Computed values

- orthorhombic PdAu₅InSb (Amm2): DFT-LDA (remark: doubtful: it includes the strain energy of another functional's geometry) energy of mixing from Pd6InSb and Au6InSb in the P-6m2 structure -13.22 meV/atom